First-principles data

We ran PBEsol ΔSCF on r2SCAN+rVV10 geometries on a Ti atom (bonded to 4 Cl, and to O of the surface) of intact adsorbed TiCl4 on fully oxygen-covered TiN(111), with the O adatoms extending the N sublattice and a third of them carrying H (θ = 1.08 nm⁻²) (remark: not checked against measurements; an idealized termination; less sure for a transition metal in a compound) and found that its ΔBE(Ti 2p3/2) vs. Ti bonded to 4 Cl in gas-phase TiCl$_4$, after adding the work function Φ of the adsorbate-free surface is -4.99 eV.